DFT results

the aqueous cleavage of the Zr-N bond of Zr(OH)3-NHZr(OH)3 (a cluster model of the oxidised surface of a nitride of Zr) by HF2⁻, 3 further explicit waters, etchant at 1 mol/L, a path on which the metal first binds the new group; PBE0-D3(BJ)/SMD//B3LYP-D4 (remark: this method missed its lab check; the change with temperature is unreliable; rough, as its top isn't a saddle; the metal has fewer neighbors than in many solids, so may react far more easily than its film; the metal may hold too few waters; ωB97M-V's barriers on metals are below measured ones; forms with a further bridge, which can be much lower, were left out); log10 k (Eyring, per bond, k in s⁻¹, 80 °C, 1 M etchant): 4.8